Simulation summary

rev-vdW-DF2 gives ordered AlTe₀.₅S₀.₅ (C2/m, No. 12) a bulk modulus B0 of 28 GPa.
PBEsol predicts that ordered Cs₂S₀.₅Te₀.₅ (R3̄m, No. 166) has a bulk modulus B0 of 13 GPa.
PBEsol predicts that CaSe₂Zn (R3̄m, No. 166) has a bulk modulus B0 of 64 GPa.
PBEsol predicts that GaPdRh₂ (I4/mmm, No. 139) has a bulk modulus B0 of 226 GPa.
r2SCAN predicts that TiRhAl2 (P4/mmm) has a bulk modulus B0 of 152 GPa.
PBEsol gives AgCuScSi (F4̄3m, No. 216) a bulk modulus B0 of 120 GPa.
PBEsol gives Li2BaHfO4 (I-42m) a bulk modulus B0 of 74 GPa.
PBEsol gives O₇Sc₂SnTi (Cm, No. 8) a bulk modulus B0 of 128 GPa.
PET-MAD-S 1.6 (machine-learned potential) predicts that Nb₂Pd₃Zn₆Zr (Imm2, No. 44) has a bulk modulus B0 of 140 GPa.
MACE-MPA-0 (machine-learned potential) gives CsLiCdO2 (P3m1) a bulk modulus B0 of 52 GPa.
PET-OMAD-S (machine-learned potential) gives HfMgO₆Y₂ (R3̄, No. 148) a bulk modulus B0 of 125 GPa.
PBEsol predicts that In₂Te₅ (diindium pentatelluride) (I4/m, No. 87) has a bulk modulus B0 of 20 GPa.
HSE06 predicts that ordered PdAl₀.₅Ga₀.₅ (P4/mmm, No. 123) has a bulk modulus B0 of 162 GPa.
PBEsol predicts that F₄S₃SeZn₄ (P1, No. 1) has a bulk modulus B0 of 16 GPa.
PBEsol predicts that AlMgY₂ (Fm3̄m, No. 225) has a bulk modulus B0 of 58 GPa.
PBEsol gives LaRu (Pm3̄m, No. 221) a bulk modulus B0 of 106 GPa.
PBEsol predicts that As₂GeSb₂SiZn₂ (C2, No. 5) has a bulk modulus B0 of 61 GPa.
LDA predicts that ordered Hg₀.₆Zn₀.₄Te (I4̄m2, No. 119) has a bulk modulus B0 of 49 GPa.
HSE06 predicts that RhCuAl2 (Fm-3m) has a bulk modulus B0 of 167 GPa.
PBEsol predicts that Pb4SnTe5 (C2/m) has a bulk modulus B0 of 45 GPa.
PBEsol gives AlGaO₄Po (I4̄m2, No. 119) a bulk modulus B0 of 93 GPa.
PBEsol predicts that Br₃Cl₃CsGeSc (P1, No. 1) has a bulk modulus B0 of 14 GPa.
PBEsol gives Cl₆CsHfRb (F4̄3m, No. 216) a bulk modulus B0 of 12 GPa.
rVV10 gives ZrPt2S2Se4 (P3m1) a bulk modulus B0 of 46 GPa.